Simulation summary

DFT (PBEsol) gives the (100) surface of Ta2Nb3WC6 (C2/m) (4.7 Å film) a work function of 4.19 eV.
DFT-LDA gives MnAuZn2(110) (P4/mmm) (7.8 Å thick film) a work function of 4.60 eV.
DFT (PBE) predicts that the (110) surface of HfZrN2 (P4/mmm) (9.1 Å film) has a work function of 2.23 eV.
DFT (PBEsol) predicts that a (001) thin film of CdIn2 (thickness ≈ 8 Å, indexed as {111} in the underlying cubic cell, Sn substituted for the outermost In) has a work function of 4.05 eV.